Computed values

[HSE06 hybrid DFT] ordered Ga0.25Al1.75O3 in R-3, neutral O vacancy (V_{O}), O-rich: E_form = 5.85 eV
[r2SCAN meta-GGA] Hf3LiN4 in Pm-3m, neutral N vacancy (V_{N}), N-rich: E_form = 3.14 eV
[r2SCAN meta-GGA] Ti4InN2 in Cmcm, neutral N vacancy, N-rich: E_form = 4.39 eV
[r2SCAN meta-GGA] AuBaGeZn2 in I4mm, neutral Zn vacancy (V_{Zn}), Zn-rich: E_form = 0.80 eV
[r2SCAN meta-GGA] ZrTiZnN in Cmcm, neutral Zn vacancy, Zn-rich: E_form = 2.11 eV
[r2SCAN meta-GGA] Ge2N6Sr5 in C2/c, neutral N vacancy (V_{N}), N-rich: E_form = 1.84 eV
[r2SCAN meta-GGA] Al3N5Sr3 in P-1, neutral Al vacancy (V_{Al}), Al-rich: E_form = 7.06 eV
[r2SCAN meta-GGA] Ba2Ir3O9 in I23, neutral O vacancy, O-rich: E_form = 2.95 eV
[r2SCAN meta-GGA] perovskite lanthanum tungsten nitride, neutral W vacancy (V_{W}), W-rich: E_form = 6.33 eV
[r²SCAN+U] NiO4V in Cmcm, neutral O vacancy (Vac_{O}), O-rich: E_form = -0.17 eV
[r2SCAN meta-GGA] HfMoO4 in Cmmm, neutral O vacancy (V_{O}), O-rich: E_form = 5.43 eV
[r2SCAN meta-GGA] Ba3Hf2O7 in I4/mmm, neutral O vacancy (V_{O}), O-rich: E_form = 6.74 eV
[r2SCAN meta-GGA] HfN2Ti2 in Immm, neutral N vacancy (V_{N}), N-rich: E_form = 4.44 eV
[r2SCAN meta-GGA] LaPd2Zn9 in I41/amd, neutral Zn vacancy, Zn-rich: E_form = 1.24 eV
[r²SCAN+rVV10] Sc5Cu4Ag in P4/mmm, neutral Cu vacancy, Cu-rich: E_form = 1.19 eV
[r2SCAN meta-GGA] Ba3FeN3 in P63/m, neutral N vacancy, N-rich: E_form = 2.50 eV
[r2SCAN meta-GGA] KAu2Cd4 in I4/mmm, neutral Cd vacancy, Cd-rich: E_form = 0.20 eV
[r2SCAN meta-GGA] NNaS2Y2 in P-3m1, neutral N vacancy (V_{N}), N-rich: E_form = 3.65 eV
[r²SCAN+rVV10] ordered Hg0.2Cd0.8Te in I-4m2, neutral Te vacancy (V_{Te}), Te-rich: E_form = 1.87 eV
[r²SCAN+rVV10] InSe3Si in R-3, neutral Se vacancy (V_{Se}), Se-rich: E_form = 2.54 eV
[r2SCAN meta-GGA] double perovskite strontium aluminum tantalate in Fm-3m, neutral Al vacancy (V_{Al}), Al-rich: E_form = 13.63 eV
[r2SCAN meta-GGA] SrAg2 in Imma, neutral Sr vacancy, Sr-rich: E_form = 2.39 eV
[r2SCAN meta-GGA] C2UZr in R-3m, neutral C vacancy (V_{C}), C-rich: E_form = 1.79 eV
[r2SCAN meta-GGA] SrGa2Se4 (strontium selenogallate) in Cccm, neutral Ga vacancy (V_{Ga}), Ga-rich: E_form = 4.32 eV
[r2SCAN meta-GGA] ScCrO3 (scandium chromite) in R-3, neutral Sc vacancy (V_{Sc}), Sc-rich: E_form = 9.84 eV
[r²SCAN+rVV10] ordered YTe0.25Se0.75 in P63/mmc, neutral Te vacancy (V_{Te}), Te-rich: E_form = 4.35 eV
[r2SCAN meta-GGA] MgZnSnO4 in P4122, neutral O vacancy, O-rich: E_form = 4.75 eV
[r2SCAN meta-GGA] C3Mo2Tb2 in C2/m, neutral C vacancy (V_{C}), C-rich: E_form = 1.67 eV
[r²SCAN+rVV10] GaHo2Te in Cmcm, neutral Ga vacancy (V_{Ga}), Ga-rich: E_form = 2.97 eV
[r2SCAN meta-GGA] Ba2ScIrO6 in Fm-3m, neutral O vacancy, O-rich: E_form = 3.81 eV
[r2SCAN meta-GGA] N5Sc4Ti in I4/mmm, neutral N vacancy (V_{N}), N-rich: E_form = 3.24 eV
[r²SCAN+rVV10] Bi2La5Rh in Pnma, neutral Rh vacancy (V_{Rh}), Rh-rich: E_form = 2.30 eV